When triclinic (C4H4N2)(C2I2F4) (P-1, triclinic) is calculated with r2SCAN+rVV10, the energy offset between the first and second valence bands is 0.08 eV.

We ran DFT (r2SCAN) on tetragonal Li3AuO2 (P42/mnm, tetragonal) and found that its energy offset between the first and second valence bands is 0.00 eV.